BLYP run on andradite (Ca3Fe2Si3O12) finished: lattice parameter a = 12.292 Å [measured: a = 12.048 Å (garnet, 298 K, X-ray diffraction)]